Calculated properties

HF* formation via H* + PtF* → HF* + Pt* on silicon-terminated PtSi(011) (axis convention b < a < c) was studied in rev-vdW-DF2, where its Pt-F separation at the saddle point for the dissociating bond equals 2.08 Å, its F···H distance in the TS geometry (bond making) equals 1.47 Å, its ν_imag of the transition state (magnitude, slab frozen) equals 379 1/cm, its net charge on the adsorbate at the saddle point (Bader partitioning) equals -0.89 e and its change in forward activation energy on including zero-point energy equals -0.08 eV.